Simulation summary

## YNiIn (P-62m)
BEEF-vdW results
computed energy gap: 0.00 eV